{"formula": "cubic LaMgCd2", "sg": "Fm-3m", "xc": "r2SCAN", "room-temperature resistivity [micro-ohm cm]": 16.8}
{"formula": "orthorhombic BaPtZn2", "sg": "Cmcm", "xc": "r2SCAN", "room-temperature resistivity [micro-ohm cm]": 31.8}
{"formula": "rock-salt lutetium monosulfide", "xc": "r2SCAN", "room-temperature resistivity [micro-ohm cm]": 26.7}
{"formula": "L10 PtZn", "xc": "PBEsol", "room-temperature resistivity [micro-ohm cm]": 3.1}
{"formula": "tetragonal Ca2NiRhH5", "sg": "P4/mmm", "xc": "r2SCAN", "room-temperature resistivity [micro-ohm cm]": 4.7}
{"formula": "orthorhombic Zr2Si3", "sg": "Pmmn", "xc": "r2SCAN", "room-temperature resistivity [micro-ohm cm]": 21.7}
{"formula": "Zr2CN", "sg": "R-3m", "xc": "PBEsol", "room-temperature resistivity [micro-ohm cm]": 11.7}
{"formula": "tetragonal Y2RuIn", "sg": "P4/mmm", "xc": "r2SCAN", "room-temperature resistivity [micro-ohm cm]": 19.3}
{"formula": "tetragonal MgPd", "sg": "P4/mmm", "xc": "r2SCAN", "room-temperature resistivity [micro-ohm cm]": 4.5}
{"formula": "Zr2CuSb3", "sg": "P-4m2", "xc": "r2SCAN", "room-temperature resistivity [micro-ohm cm]": 40.6}
{"formula": "tetragonal NaPd3H2", "sg": "P4/mmm", "xc": "r2SCAN", "room-temperature resistivity [micro-ohm cm]": 18.1}
{"formula": "hexagonal YNiCu4", "sg": "P-6m2", "xc": "PBEsol", "room-temperature resistivity [micro-ohm cm]": 12.4}